Mg8GaSn2 (C2/m)
functional: r2SCAN
L* value: 87
colour parameter a*: 0.00
b* coordinate in CIELAB colour space: -3
C*ab: 3

Sr5Al5Sn (P-6m2)
functional: r2SCAN
L* value: 79
colour parameter a*: 0.00
b* coordinate in CIELAB colour space: 2
C*ab: 2

Ca2Cu3Al2 (C2/m)
functional: r2SCAN
L* value: 80
colour parameter a*: 1
b* coordinate in CIELAB colour space: 6
C*ab: 7

PdIn4 (I4/mmm)
functional: r2SCAN
L* value: 91
colour parameter a*: 0.00
b* coordinate in CIELAB colour space: 1
C*ab: 1

Ti3Au4Al2 (P-3m1)
functional: r2SCAN
L* value: 76
colour parameter a*: 3
b* coordinate in CIELAB colour space: 2
C*ab: 3

Ba3PdAu (C2/m)
functional: r2SCAN
L* value: 67
colour parameter a*: 2
b* coordinate in CIELAB colour space: 0.00
C*ab: 2

Ta2BeP (P21/m)
functional: r2SCAN
L* value: 78
colour parameter a*: -1
b* coordinate in CIELAB colour space: 2
C*ab: 2

Zr6Rh5Pt (Immm)
functional: r2SCAN
L* value: 72
colour parameter a*: 9
b* coordinate in CIELAB colour space: 8
C*ab: 12

Au2Zn4Ga (C2/m)
functional: r2SCAN
L* value: 87
colour parameter a*: 0.00
b* coordinate in CIELAB colour space: 0.00
C*ab: 1

Sc3Ru3As2P (P-62m)
functional: r2SCAN
L* value: 74
colour parameter a*: 0.00
b* coordinate in CIELAB colour space: -1
C*ab: 1

LaRh6Ge3Si (P-6m2)
functional: r2SCAN
L* value: 77
colour parameter a*: 3
b* coordinate in CIELAB colour space: 1
C*ab: 3

AuCu3-type PuPb3
functional: r2SCAN
L* value: 88
colour parameter a*: -1
b* coordinate in CIELAB colour space: 5
C*ab: 5

CaYRh4 (F-43m)
functional: r2SCAN
L* value: 85
colour parameter a*: 3
b* coordinate in CIELAB colour space: 9
C*ab: 9

G-phase Ti6Ni7Al16
functional: r2SCAN
L* value: 79
colour parameter a*: -2
b* coordinate in CIELAB colour space: 8
C*ab: 8

Sc6InS4 (Cmcm)
functional: r2SCAN
L* value: 76
colour parameter a*: 3
b* coordinate in CIELAB colour space: 15
C*ab: 16

Y3Ni3Al (Cmcm)
functional: r2SCAN
L* value: 79
colour parameter a*: -1
b* coordinate in CIELAB colour space: 2
C*ab: 2